Q: What does r²SCAN give for gold-197 Mössbauer spectra of AuNi₂Zn₃Zr₃ in P6̄2m, hexagonal?
A: The Mössbauer quadrupole splitting of gold is 1.78 mm/s, the zz component of the Au electric-field-gradient tensor in its principal axis system is 16.8 ×10²¹ V/m² and the quadrupole asymmetry parameter for gold is 0.00.

Q: What does r²SCAN give for In₅Sb in Amm2, orthorhombic?
A: The formation energy relative to the convex hull is 97 meV/atom.

Task: estimate the HSE06 + spin-orbit coupling result for n-type carriers in Ca₂Ge in Pnma, orthorhombic.
Answer: (S²σ/τ)_max at T = 600 K subject to abs(S) ≥ 100 μV/K 29 ×10¹⁰ W/(m K² s)

Q: What does r2SCAN+rVV10 give for Cs₁₂O₇Pa in R3̄, rhombohedral?
A: The calculated fundamental gap including spin–orbit effects is 0.00 eV.

Task: estimate the r²SCAN result for Coᵢ in a-O-Zn-Sn (20 at.% Zn and 20 at.% Sn, balance O) (EF = 0 at the VBM, Co reference state: fcc crystal, averaged over sites) (remark: the same calculation in HSE06 failed its lab check; a learned potential made the glass).
Answer: ΔEf (charge state +4) -2.66 eV, ΔEf (charge state +3) -3.01 eV and ΔEf (charge state +2) -2.46 eV

Q: What does r²SCAN give for iridium-193 Mössbauer spectra of IrLa₂SrY in P4/mmm, tetragonal?
A: The Mössbauer quadrupole splitting of iridium is -4.26 mm/s, the zz component of the Ir electric-field-gradient tensor in its principal axis system is -27.6 ×10²¹ V/m² and the quadrupole asymmetry parameter for iridium is 0.00.

Task: estimate the r2SCAN+rVV10 result for Cl₆HgRb₂Zr in R3̄, rhombohedral.
Answer: zz component of the Hg electric-field-gradient tensor in its principal axis system 8.42 ×10²¹ V/m² and quadrupole asymmetry parameter for mercury 0.00

Task: estimate the r²SCAN result for CuFeO in P4/nmm, tetragonal.
Answer: Weiss temperature θW -164 K

Q: What does r2SCAN+rVV10 shifted to the HSE06 gap give for CsKZn2Sb2 in P-3m1?
A: The α_dir(589 nm) is 15 per μm.

Q: What does r²SCAN give for Mn₃V₂W in P4/mmm, tetragonal (remark: may be wrong, to judge by measurements)?
A: The spin-wave stiffness is 3810 meV Å² and the micromagnetic exchange constant is 39 pJ/m.

Q: What does r2SCAN with HSE06 band edges give for Cdᵢ in CdO₂Zn in Pna2₁, orthorhombic (at the chemical potential limit most favorable to the defect) (remark: further charges may be stable)?
A: The energy of defect formation with the Fermi level at the gap centre is 0.05 eV.

Q: What does r²SCAN give for iridium-193 Mössbauer spectra of Ir₂Si₃Ti₃ in Cmcm, orthorhombic?
A: The Mössbauer quadrupole splitting of iridium is -0.81 mm/s, the zz component of the Ir electric-field-gradient tensor in its principal axis system is -4.83 ×10²¹ V/m² and the quadrupole asymmetry parameter for iridium is 0.71.

Task: estimate the r2SCAN + spin-orbit coupling result for CrFe₂ in P3̄m1, trigonal.
Answer: mL(Fe) with spins along the c direction 0.044 μ_B and iron orbital moment m_orb for S ∥ a 0.047 μ_B

Task: estimate the r²SCAN result for murdochite-type MnNi₆O₈.
Answer: Weiss temperature θW -382 K

Task: estimate the r2SCAN shifted to the HSE06 gap result for Ba₄Na₂O₁₁Tc₂ in Amm2, orthorhombic.
Answer: α_dir(589 nm) 5.2 per μm and ideal solar cell efficiency for a 0.5 μm thick absorber with direct absorption only 19.0 %

Task: estimate the r2SCAN+rVV10 with HSE06 band edges result for an orthorhombic BaZnOS(010)/α-NaFeO2-type KBiS₂(101̄4) stack (remark: this method missed its lab check).
Answer: conduction band offset of the film with respect to the substrate 1.28 eV

Q: What does HSE give for V on Ga's site in BaGaAlTe4 in P4/nbm?
A: The (+/0) charge transition level above the VBM is 0.00 eV, the donor ionization energy (+/0) is 1.66 eV, the acceptor ionization energy (0/-) is 1.52 eV and the (0/-) charge transition level below the CBM is 0.14 eV.

Task: estimate the r²SCAN result for Pd₆PtTi₂ in C2/m, monoclinic.
Answer: zz component of the Pt electric-field-gradient tensor in its principal axis system -24.9 ×10²¹ V/m² and quadrupole asymmetry parameter for platinum 0.06

Task: estimate the r2SCAN with HSE06 band edges result for W_Sb in double perovskite Ba₂InO₆Sb (at the chemical potential limit most favorable to the defect) (remark: further charges may be stable; Its formation energy is below zero at every Fermi level, so either the crystal takes up this defect in bulk, or a competing phase that would limit it isn't listed).
Answer: energy of defect formation with the Fermi level at the gap centre -1.82 eV

Task: estimate the DD-RSH-CAM result for Sb vacancy in Hf2ZrPt4Sb4 in I-42m (site 4e at 0 0 0.27).
Answer: (+/0) charge transition level above the VBM 0.27 eV, donor ionization energy (+/0) 1.01 eV, acceptor ionization energy (0/-) 0.49 eV and (0/-) charge transition level below the CBM 0.80 eV

Q: What does r2SCAN+rVV10 with HSE06 band edges give for Mg_Al in Al₂Cs₃Sb₃ in P2₁/m, monoclinic (remark: further charges may be stable)?
A: The lattice reorganization energy λ (e⁻ capture, initial q = 0) is 0.26 eV, the mean phonon energy Eph for capture of an electron by the 0 charge state is 17 meV, the HR factor S, lower limit (e⁻ capture, charge state 0) is 15.1, the classical barrier height Eb for radiationless electron capture at defect charge 0 is 0.54 eV, the photoluminescence peak energy for radiative recombination of a conduction-band electron with the defect in charge state 0 is 0.75 eV and the luminescence band width at 300 K for capture of an electron by the defect with charge 0 is 0.28 eV.

Q: What does r²SCAN give for Sr2RhO4 in I4/mmm?
A: The magnetic Curie temperature is 262 K.

Task: estimate the r²SCAN result for AuMg₈Rh₂ in C2/m, monoclinic.
Answer: zz component of the Au electric-field-gradient tensor in its principal axis system -13.6 ×10²¹ V/m², quadrupole asymmetry parameter for gold 0.91, Au quadrupolar coupling magnitude 179 MHz and highest nuclear quadrupole resonance frequency of gold 101 MHz

Q: What does r2SCAN + spin-orbit coupling give for Cr6RuSi in Pm-3?
A: The magnetic anisotropy energy density is 1.37 MJ/m³ and the magnetocrystalline energy is 0.14 meV per magnetic atom.